Calculated properties

At the r²SCAN+rVV10 level, the reaction O-H* + Ru(cymene)(chd) → O-Ru(cymene)(chd·H)* (Ru(cymene)(chd) = (1,3-cyclohexadiene)(p-cymene)ruthenium) at a full inhibitor layer of bis(dimethylamino)dimethylsilane (bound by SiMe2(NMe2)2 + H* → SiC4H12N* + C2H7N; 2.1 per nm²) on amorphous SiO2 with 4.1 OH per 100 Å² of surface (1.45 nm² supercell) (remark: not checked against measurements; an unconfirmed saddle; one patch of a glass that a learned potential made; the slab has a lower form) shows a transition-state energy (relative to the separated reactants) of 0.79 eV, an activation barrier (from the adsorbed state) of 1.62 eV and a shift of the transition-state energy by the inhibitor (inhibited less uninhibited surface, each at its best site) of 1.42 eV.